Simulation summary

At the HSE06+D3 level, SnTi₄S₁₀ (C2/m, No. 12) shows a calculated E_g of 0.94 eV. According to r2SCAN+rVV10, SnSi₄C (P3m1, No. 156) (-1% equibiaxial strain in (0001)) has a calculated E_g of 0.00 eV. At the PBEsol level, ordered Mg₀.₅Zn₀.₅PbTe₂ (R3m, No. 160) shows a calculated E_g of 0.15 eV. At the HSE12s level, Ga₁₂Cr (Im-3, No. 204) shows a calculated E_g of 0.00 eV.